HSE predicts that Ba2LaTaO6 (P21/c, No. 14) has an energy of formation of -3.19 eV per atom.